First-principles data

- amorphous Ga-Zn-O with Ga:Zn = 2:1, O atom (bonded to 2 Ga and 1 Zn; 2.12 Å from the defect) at interstitial H (charge +1; as a hydroxyl; nearest metals Zn at 2.4 Å, Ga at 2.4 Å, Ga at 2.5 Å, Zn at 2.6 Å and Ga at 2.7 Å): r2SCAN (remark: such values missed their lab check; a learned potential made the glass) nuclear quadrupole coupling constant C_Q of ¹⁷O 4.69 MHz, quadrupolar asymmetry 0.57
- wurtzite gallium mononitride, Cd(Ga)-Sc(Ga), charge 0, spin 1/2, about Cs symmetry, nucleus: Cd with 4 N at 2.14 to 2.28 Å, part of the defect, 2.28 Å from the atom with the most spin: PBEsol on HSE06 geometries (remark: the isotropic part lacks core polarization) isotropic part of the hyperfine interaction with cadmium-111 132 MHz, anisotropic ¹¹¹Cd hyperfine coupling constant b (A∥ = a + 2b) -29.4 MHz
- clean InSb(110) surface, reaction Al(CH3)3(g) → Al(CH3)2* + CH3* (dissociative adsorption; Al(CH3)2 goes to the Sb atom and CH3 to the In atom) at two bonded surface atoms (bare In and bare Sb), A = 1.80 nm² per surface cell: r²SCAN+rVV10 (remark: this method missed its lab check on barriers) E_a from the adsorbed state 0.43 eV, TS energy vs. separated reactants -0.36 eV, energy barrier of the reverse step 0.39 eV, ΔE‡_overall, largest rise from any state to a subsequent one 0.43 eV
- the gas-phase ion-pair formation e⁻ + Ti(NCO)(NMe2)3 → Ti(NMe2)3⁺ + NCO⁻ + e⁻: ωB97M-V//ωB97X-D3(BJ) (remark: not checked against measurements) 0 K thermochemical threshold energy 7.08 eV
- cubic platinum dialuminide (Fm-3m), isolated [100] nanowire with a diameter of 0.94 nm, made, 24-atom Al16Pt8 repeat unit, axial transport at 300 K: RPBE on rescaled r²SCAN geometries (remark: not checked against measurements) conductance in the ballistic limit 5.27 G₀, ballistic electrical conductance divided by cross-section area 0.572 ×10¹⁵ S/m², per-area ballistic conductance ratio (G/A)/(G/A)_bulk 0.636, ratio of electrical conductivity to that of the bulk for a common constant relaxation time 0.405
- H-terminated InN(0001) apart from the reaction site, reaction CH3* + H* → CH4(g) (recombinative desorption) at two neighbouring top atoms (In-CH3 and In-H), θ(H) = 3/4, in-plane cell area 1.30 nm²: rev-vdW-DF2//r²SCAN+rVV10 (remark: r2SCAN+rVV10 missed its lab check on barriers; its electronic state is in doubt) reverse activation energy from the adsorbed products 1.67 eV
- dissociation of adsorbed C2H2 into 2 adsorbed CH on the Al-terminated NiAl(100) surface: r²SCAN+rVV10//rev-vdW-DF2 (remark: the same calculation in rev-vdW-DF2 missed its lab check) activation barrier relative to the adsorbed reactant 1.96 eV, E_TS − E(gas-phase reactant) -1.24 eV
- cubic boron nitride, La(B), +2 charge state, excluding phonon scattering by free carriers: PBEsol (partly with r²SCAN force constants) + T-matrix and Boltzmann transport (remark: the same calculation in r2SCAN missed its lab check on dopants that give free carriers; the defect's scattering is probably a little low; from a small supercell, whose images affect the defect strongly) phononic thermal conductivity at room temperature with 1 × 10¹⁷ defects per cubic centimeter 860 W m-1 K-1, lattice thermal conductivity (LTC) with 1 × 10^18 defects/cm^3 at room temperature 813 W m-1 K-1, κ_lat(300 K) at a defect concentration of 1×10¹⁹ cm⁻³ 627 W m-1 K-1, lattice heat conductivity for 1 × 10²⁰ defects per cubic centimetre at room temperature 257 W m-1 K-1
- fluorinated m-HfO2(-111) at a coverage of 18.3 F atoms nm⁻², surface Hf atom (bonded to 4 F and 4 O; 2.2 Å below the adsorbate-free surface's top heavy atom) beside intact adsorbed BuSH, adsorbed at a surface density of 0.76 × 10¹⁴ per cm²: r²SCAN ΔSCF on r²SCAN+rVV10 geometries (remark: its lab check passed, but had no case like this; the surface is metastable, as it has a lower form; a bond of the surface opens; less sure for a transition metal in a compound) ΔBE(Hf 4f7/2) vs. the substrate peak 0.96 eV, initial-state component of the Hf 4f7/2 binding energy shift with respect to the substrate line 0.65 eV, final-state (screening) contribution to the Hf 4f7/2 binding energy shift from the substrate line 0.31 eV
- O_i defect in amorphous Ga-Zn oxide, cation ratio Ga:Zn = 5:1, site hosting a peroxide (O₂²⁻) unit at defect charge 0, one O lying 1.92 and 2.02 Å from two Ga atoms, the other 1.99 Å from Zn and 2.05 Å from Ga: DD-PBE0 (remark: a learned potential made the glass; not checked against measurements, and a related check on crystals missed; a single hole may be bound too weakly; one site in one model) effective electron correlation energy (U) -0.15 eV
- bare Si(111), with adatoms and rest atoms (2×2), one impact of a neutral 25 eV Ar atom, incident at 0° to the surface normal, trajectory 1.28 Å and 1.35 Å from two Si atoms at 1.3 Å and 1.8 Å below the top respectively, 0 K slab, depth zero at the host's highest atom and increasing inward: r²SCAN molecular dynamics (remark: one trajectory, not a mean) E_kin,proj(t = 1.2 fs) 25.03 eV, E_kin,proj(t = 7.1 fs) 24.91 eV, E_kin,proj(t = 13 fs) 24.21 eV, E_kin,proj(t = 19.2 fs) 21.71 eV, E_kin,proj(t = 25.9 fs) 15.08 eV, E_kin,proj(t = 27.4 fs) 13.40 eV
- GeS2 in the amorphous state, one CO molecule, bottleneck geometry for a single cell: centre to nearest atom of the empty glass 2.21 Å, shortest guest–glass separation C···S 2.79 Å: rev-vdW-DF2 on r²SCAN+rVV10 geometries (remark: not checked against measurements; a learned potential made the glass) activation energy of permeability (peak of the lowest-barrier path across the glass, gas-phase reference) 0.51 eV, diffusion activation energy E_D (maximum along the most favourable pathway through the glass, measured from the most stable site) 0.77 eV
- the reaction CH3OH* → CH2OH* + H* on Mo(110) precovered with 1.7 C6H6 per nm², 1.75 nm² cell: optB88-vdW//rev-vdW-DF2 (remark: the same calculation in rev-vdW-DF2 missed its lab check on clean surfaces' barriers) activation barrier relative to the adsorbed reactant 0.75 eV, E_TS − E(separately adsorbed products) 1.25 eV
- gaseous AsH2(SiMe3), name: (trimethylsilyl)arsine: G0W0@ωB97X-D3(BJ)//ωB97X-D3(BJ) binding energy of occupied level 1 counted down from the HOMO, degenerate levels counted once 9.1 eV, binding energy of occupied level 2 counted down from the HOMO, degenerate levels counted once 10.6 eV, binding energy of occupied level 3 counted down from the HOMO, degenerate levels counted once 11.1 eV, binding energy of occupied level 4 counted down from the HOMO, degenerate levels counted once 11.4 eV, binding energy of occupied level 5 counted down from the HOMO, degenerate levels counted once 12.6 eV, binding energy of occupied level 6 counted down from the HOMO, degenerate levels counted once 13.7 eV
- α-cristobalite SiO2(101) with a single-silanol density of 4.9 nm⁻², reaction O-InEt2* + NH3 → O-InEt(NH2)* + C2H6 (co-reactant's ligand exchange; following O-H* + InEt3 → O-InEt2* + C2H6; the grafted In is bonded to one O and one OH of the surface), in-plane supercell area of 1.63 nm²: transition-state theory on HSE06-D3(BJ)//r²SCAN+rVV10 with a CCSD(T) cluster correction (remark: r2SCAN+rVV10 missed its lab check on barriers; a lower path may exist) log10 of the pseudo-first-order rate constant (s⁻¹) for reaction of a free site with the gas at 1 Torr and 100 °C -4.2, log10 of the pseudo-first-order rate constant (s⁻¹) for reaction of a free site with the gas at 1 Torr and 200 °C -2.7, log10 of the pseudo-first-order rate constant (s⁻¹) for reaction of a free site with the gas at 1 Torr and 300 °C -1.8, log10 of the pseudo-first-order rate constant (s⁻¹) for reaction of a free site with the gas at 1 Torr and 400 °C -1.0, decadic logarithm of the unimolecular rate constant (s⁻¹) for reaction of the adsorbed complex at 100 °C -3.8, decadic logarithm of the unimolecular rate constant (s⁻¹) for reaction of the adsorbed complex at 200 °C -0.2
- the reaction N2H4* → 2 NH2* on Ru(10-15) precovered with 2.2 tmm per nm², 1.35 nm² cell, tmm: trimethylenemethane: r²SCAN+rVV10//rev-vdW-DF2 (remark: the same calculation in rev-vdW-DF2 missed its lab check on clean surfaces' barriers; the layer has a lower arrangement that the search missed; counts from the reactant's rearranged layer; the search may have missed a lower arrangement of the layer; any barrier to entering the layer is left out) E_TS − E(gas-phase reactant) -1.40 eV
- Al dangling bond backed by three N, with the Al replaced by Mg, near the Si3N4/polar Al0.25Ga0.75N interfaces, cation-polar (0001) Al0.25Ga0.75N/Si3N4 interface #1, site 0.7 Å into Al0.25Ga0.75N: HSE06 (remark: one site in one model) net spin magnetic moment in charge state -1 1 Bohr magnetons, minimum bond length at the Mg atom (Mg–N bond), charge state -1 2.042 angstrom, q_IAO(Mg), charge state -1 1.44 e, largest atomic Hirshfeld spin population, on Mg, charge state -1 0.23 Bohr magnetons
- a-InGaZnO4 cooled at a rate of 3 × 10¹² K/s, O atom (neighbours In at 2.06 Å (which has 5 O), Zn at 2.07 Å (5 O), In at 2.19 Å (6 O), In at 2.55 Å (6 O)), quenched sample no. 6, free of defects, convolved with a 1 eV broadening function, energies calibrated on the observed peak of ZnO: LAK with a full core hole on r²SCAN geometries (remark: not checked against measurements; a learned potential made the glass) cross section at the 1st of 4 maxima in the O K-edge NEXAFS spectrum 1.01 Mb, σ_peak (O K-edge, 2nd of 4 peaks) 0.77 Mb, O K-edge XAS peak height (absolute cross section, 3rd of 4 peaks) 0.38 Mb, absolute height of the 4th of 4 oxygen K-edge XAS peaks 0.38 Mb
- adsorbed Al(C2H5)3 on the Al-terminated ZrAl3(110) slab in the D0₂₃ structure: r²SCAN+rVV10//rev-vdW-DF2 (remark: the same calculation in rev-vdW-DF2 missed its lab check on binding energies; some starts fell apart, so it may be short-lived) ΔG_ads (harmonic approximation, 200 °C, 10 Pa) -0.07 eV, ΔG_ads (harmonic approximation, 300 °C, 10 Pa) 0.23 eV, ΔG_ads (harmonic approximation, 400 °C, 10 Pa) 0.52 eV
- β-Si3N4(0001) with 6.0 Cl and 6.0 NH per nm², etch step (*N)2(*NH)SiCl + HF(g) + NH3(g) → (*N)2SiClF + *NH2 + NH3(g) (HF breaking the Si-N back bond (to *NH), with NH3 as the proton's relay), 1.50 nm² cell: HSE06-D3(BJ)//r²SCAN+rVV10 (remark: not checked against measurements) total adsorption energy of the two co-adsorbed reactants (negative for exothermic adsorption) -0.87 eV
- zircon-type ZrSiO4, F(O)-P(Si), ground-state structure at each charge state q: DD-r²SCAN (remark: not checked against measurements) lowest eigenvalue of the elastic dipole tensor in charge state 0 (positive for lattice expansion) 0.5 eV, second-largest principal component of the elastic dipole tensor for charge state 0 (positive if the defect expands the lattice) 2.5 eV, P_1 in the 0 charge state (elastic dipole principal values ordered P_1 ≥ P_2 ≥ P_3, positive for dilatation of the crystal) 8.6 eV
- monoclinic zirconium(IV) oxide (P21/c), Sr(Zr)-Ta(Zr), charge -2, spin 1/2, about C1 symmetry, nucleus: O with 3 Zr at 2.07 to 2.36 Å and 1 Ta at 2.27 Å, 2.27 Å from the atom with the most spin: HSE06 (remark: the sign means little, as η is near 1) ¹⁷O quadrupolar coupling constant C_Q -1.22 MHz, η_EFG 0.93
- an O vacancy near the interface of orthorhombic HfO2(100) on amorphous SiO2, 1.8 Å into the orthorhombic HfO2 from interface 1, at a site bonded to 3 Hf: HSE06 (remark: one site in one model; a metastable level; this method missed its lab check) CTL (+1/0) relative to the o-HfO2 VBM 3.97 eV, E_CBM(orthorhombic HfO2) − ε(+1/0) 2.06 eV, +1/0 trap level above the valence band edge of amorphous SiO2 4.53 eV, (+1/0) charge transition level below the CBM of amorphous SiO2 2.94 eV, CTL (0/-1) relative to the o-HfO2 VBM 5.20 eV, E_CBM(orthorhombic HfO2) − ε(0/-1) 0.83 eV
- polar Pca2₁ Hf0.5Zr0.5O2 containing Ba on 3.12% of cation sites together with compensating O-site vacancies on 1.56% of O sites, Zr16Hf15BaO63 SQS (one configuration), (001) film strained biaxially by -2%, collective polarization reversal, o-t-o path: r²SCAN+rVV10 (remark: not checked against measurements; the reversed state isn't stable) activation energy to reach the tetragonal phase 60.3 meV per formula unit